Tb4Na5Si4O16F (I-4) by DFT (r2SCAN) => u_rms,∥c(O, 298 K) 0.092 Å, square root of the mean-square displacement (MSD) of O along an axis normal to c at 298 K 0.089 Å, u_rms,∥c(F, 298 K) 0.120 Å, square root of the mean-square displacement (MSD) of F along an axis normal to c at 298 K 0.092 Å
ZnNiFe4O8 (zinc nickel iron oxide) (R3m) by r2SCAN+U => u_rms,∥c(Zn, 298 K) 0.072 Å, square root of the mean-square displacement (MSD) of Zn along an axis normal to c at 298 K 0.072 Å, u_rms,∥c(Ni, 298 K) 0.060 Å, square root of the mean-square displacement (MSD) of Ni along an axis normal to c at 298 K 0.068 Å, u_rms,∥c(Fe, 298 K) 0.070 Å, square root of the mean-square displacement (MSD) of Fe along an axis normal to c at 298 K 0.064 Å
Ca2AlNbO6 (calcium aluminum niobium oxide) (P21/c) by DFT (r2SCAN) => root-mean-square displacement of calcium atoms along a at 298 K 0.080 Å, u_rms(Ca) along b at 298 K 0.083 Å, u_rms,∥c(Ca, 298 K) 0.080 Å, root-mean-square displacement of aluminum atoms along a at 298 K 0.059 Å, u_rms(Al) along b at 298 K 0.058 Å, u_rms,∥c(Al, 298 K) 0.057 Å
Zn3(AsO4)2·4H2O (P-1) by DFT (r2SCAN) => root-mean-square displacement of zinc atoms along a at 298 K 0.102 Å, u_rms(Zn) along b at 298 K 0.100 Å, u_rms,∥c(Zn, 298 K) 0.103 Å, root-mean-square displacement of hydrogen atoms along a at 298 K 0.167 Å, u_rms(H) along b at 298 K 0.186 Å, u_rms,∥c(H, 298 K) 0.166 Å
melilite-type V2CoK2O7 by r2SCAN+U => u_rms,∥c(K, 298 K) 0.134 Å, square root of the mean-square displacement (MSD) of K along an axis normal to c at 298 K 0.158 Å, u_rms,∥c(Co, 298 K) 0.129 Å, square root of the mean-square displacement (MSD) of Co along an axis normal to c at 298 K 0.097 Å, u_rms,∥c(V, 298 K) 0.105 Å, square root of the mean-square displacement (MSD) of V along an axis normal to c at 298 K 0.096 Å
CoGe (cobalt germanide) (Pnma) by DFT (r2SCAN) => root-mean-square displacement of cobalt atoms along a at 298 K 0.058 Å, u_rms(Co) along b at 298 K 0.070 Å, u_rms,∥c(Co, 298 K) 0.062 Å, root-mean-square displacement of germanium atoms along a at 298 K 0.062 Å, u_rms(Ge) along b at 298 K 0.066 Å, u_rms,∥c(Ge, 298 K) 0.064 Å
johachidolite AlCaB3O7 by DFT (r2SCAN) => root-mean-square displacement of calcium atoms along a at 298 K 0.093 Å, u_rms(Ca) along b at 298 K 0.087 Å, u_rms,∥c(Ca, 298 K) 0.087 Å, root-mean-square displacement of aluminum atoms along a at 298 K 0.064 Å, u_rms(Al) along b at 298 K 0.053 Å, u_rms,∥c(Al, 298 K) 0.051 Å
Y3ScS6 (P21/m) by DFT (r2SCAN) => root-mean-square displacement of yttrium atoms along a at 298 K 0.087 Å, u_rms(Y) along b at 298 K 0.079 Å, u_rms,∥c(Y, 298 K) 0.088 Å, root-mean-square displacement of scandium atoms along a at 298 K 0.083 Å, u_rms(Sc) along b at 298 K 0.091 Å, u_rms,∥c(Sc, 298 K) 0.089 Å
Al2GeO6H2 (C2/c) by DFT (r2SCAN) => root-mean-square displacement of oxygen atoms along a at 298 K 0.072 Å, u_rms(O) along b at 298 K 0.070 Å, u_rms,∥c(O, 298 K) 0.076 Å, root-mean-square displacement of hydrogen atoms along a at 298 K 0.138 Å, u_rms(H) along b at 298 K 0.152 Å, u_rms,∥c(H, 298 K) 0.210 Å
C14 Laves phase Co2Nb by DFT (r2SCAN) => u_rms,∥c(Nb, 298 K) 0.085 Å, square root of the mean-square displacement (MSD) of Nb along an axis normal to c at 298 K 0.084 Å, u_rms,∥c(Co, 298 K) 0.070 Å, square root of the mean-square displacement (MSD) of Co along an axis normal to c at 298 K 0.078 Å
Cu3Cr8SnS16 (copper chromium tin sulfide) (R3m) by DFT (r2SCAN) => u_rms,∥c(S, 298 K) 0.080 Å, square root of the mean-square displacement (MSD) of S along an axis normal to c at 298 K 0.080 Å
Fe2SnP3O12 (R-3c) by r2SCAN+U (remark: Force constants that were fitted to randomly displaced supercells do give a clearly imaginary mode, which these waves may have missed) => u_rms,∥c(Fe, 298 K) 0.069 Å, square root of the mean-square displacement (MSD) of Fe along an axis normal to c at 298 K 0.078 Å, u_rms,∥c(Sn, 298 K) 0.075 Å, square root of the mean-square displacement (MSD) of Sn along an axis normal to c at 298 K 0.091 Å, u_rms,∥c(P, 298 K) 0.083 Å, square root of the mean-square displacement (MSD) of P along an axis normal to c at 298 K 0.064 Å
SrCaCr2O8 (strontium calcium chromium oxide) (I-4m2) by DFT (r2SCAN) => u_rms,∥c(O, 298 K) 0.106 Å, square root of the mean-square displacement (MSD) of O along an axis normal to c at 298 K 0.138 Å
MnMg2AsO6 (P1) by r2SCAN+U => root-mean-square displacement of arsenic atoms along a at 298 K 0.052 Å, u_rms(As) along b at 298 K 0.051 Å, u_rms,∥c(As, 298 K) 0.054 Å, root-mean-square displacement of oxygen atoms along a at 298 K 0.066 Å, u_rms(O) along b at 298 K 0.066 Å, u_rms,∥c(O, 298 K) 0.069 Å
Cs2LiAsO4 (Cmc21) by DFT (r2SCAN) => root-mean-square displacement of cesium atoms along a at 298 K 0.125 Å, u_rms(Cs) along b at 298 K 0.148 Å, u_rms,∥c(Cs, 298 K) 0.140 Å, root-mean-square displacement of lithium atoms along a at 298 K 0.122 Å, u_rms(Li) along b at 298 K 0.141 Å, u_rms,∥c(Li, 298 K) 0.126 Å
Sr2MnN3 (strontium manganese nitride) (Cmce) by DFT (r2SCAN) => root-mean-square displacement of nitrogen atoms along a at 298 K 0.096 Å, u_rms(N) along b at 298 K 0.097 Å, u_rms,∥c(N, 298 K) 0.084 Å
Nd3NiGaS7 (P63) by DFT (r2SCAN) => u_rms,∥c(Nd, 298 K) 0.095 Å, square root of the mean-square displacement (MSD) of Nd along an axis normal to c at 298 K 0.090 Å, u_rms,∥c(Ni, 298 K) 0.098 Å, square root of the mean-square displacement (MSD) of Ni along an axis normal to c at 298 K 0.094 Å, u_rms,∥c(Ga, 298 K) 0.080 Å, square root of the mean-square displacement (MSD) of Ga along an axis normal to c at 298 K 0.096 Å
Cr2VSe4 (chromium vanadium selenide) (C2/m) by DFT (r2SCAN) => root-mean-square displacement of chromium atoms along a at 298 K 0.081 Å, u_rms(Cr) along b at 298 K 0.080 Å, u_rms,∥c(Cr, 298 K) 0.078 Å, root-mean-square displacement of vanadium atoms along a at 298 K 0.081 Å, u_rms(V) along b at 298 K 0.085 Å, u_rms,∥c(V, 298 K) 0.081 Å
KH3F4 (R-3c) by DFT (r2SCAN) => u_rms,∥c(K, 298 K) 0.182 Å, square root of the mean-square displacement (MSD) of K along an axis normal to c at 298 K 0.154 Å, u_rms,∥c(H, 298 K) 0.223 Å, square root of the mean-square displacement (MSD) of H along an axis normal to c at 298 K 0.186 Å, u_rms,∥c(F, 298 K) 0.250 Å, square root of the mean-square displacement (MSD) of F along an axis normal to c at 298 K 0.165 Å
Zr2NiRuBi2 intermetallic (I-42d) by DFT (r2SCAN) => u_rms,∥c(Zr, 298 K) 0.069 Å, square root of the mean-square displacement (MSD) of Zr along an axis normal to c at 298 K 0.069 Å, u_rms,∥c(Ni, 298 K) 0.075 Å, square root of the mean-square displacement (MSD) of Ni along an axis normal to c at 298 K 0.075 Å, u_rms,∥c(Ru, 298 K) 0.065 Å, square root of the mean-square displacement (MSD) of Ru along an axis normal to c at 298 K 0.065 Å
RbHgF5 (rubidium mercury fluoride) (C2/m) by DFT (r2SCAN) => root-mean-square displacement of rubidium atoms along a at 298 K 0.173 Å, u_rms(Rb) along b at 298 K 0.165 Å, u_rms,∥c(Rb, 298 K) 0.167 Å, root-mean-square displacement of mercury atoms along a at 298 K 0.143 Å, u_rms(Hg) along b at 298 K 0.133 Å, u_rms,∥c(Hg, 298 K) 0.139 Å
K2LiAlH6 (potassium lithium aluminum hydride) (R-3m) by DFT (r2SCAN) => u_rms,∥c(K, 298 K) 0.131 Å, square root of the mean-square displacement (MSD) of K along an axis normal to c at 298 K 0.120 Å, u_rms,∥c(Li, 298 K) 0.121 Å, square root of the mean-square displacement (MSD) of Li along an axis normal to c at 298 K 0.141 Å, u_rms,∥c(Al, 298 K) 0.094 Å, square root of the mean-square displacement (MSD) of Al along an axis normal to c at 298 K 0.097 Å
SrCa5Se6 (C2/m) by r2SCAN+rVV10 => root-mean-square displacement of selenium atoms along a at 298 K 0.091 Å, u_rms(Se) along b at 298 K 0.091 Å, u_rms,∥c(Se, 298 K) 0.091 Å
SrZnF4 (I41/a) by DFT (r2SCAN) => u_rms,∥c(Sr, 298 K) 0.091 Å, square root of the mean-square displacement (MSD) of Sr along an axis normal to c at 298 K 0.102 Å, u_rms,∥c(Zn, 298 K) 0.132 Å, square root of the mean-square displacement (MSD) of Zn along an axis normal to c at 298 K 0.102 Å, u_rms,∥c(F, 298 K) 0.132 Å, square root of the mean-square displacement (MSD) of F along an axis normal to c at 298 K 0.142 Å